Computed values

Compound	Case	Functional	Remark	Binding energy of the Mo 3d5/2 photoemission line (zero at the Fermi level, calibrated using one measured line) [eV]	Binding energy offset of the molybdenum 3d5/2 photoemission peak from the substrate's own peak [eV]	Initial-state contribution to the Mo 3d5/2 core-level shift relative to the substrate peak [eV]	Final-state (screening) contribution to the Mo 3d5/2 binding energy shift from the substrate line [eV]
pristine molybdenum (110) substrate	surface Mo atom (bonded to 10 Mo, and to Si of the adsorbate; level with the adsorbate-free surface's top heavy atom; one of 2 alike) beside reacted SiH2 (split into SiH (on Mo) and H (on Mo)), surface coverage 0.89 nm⁻²	r²SCAN ΔSCF on r²SCAN+rVV10 geometries	its lab check passed, but had no case like this; other products may be lower	227.59	-0.31	-0.26	-0.05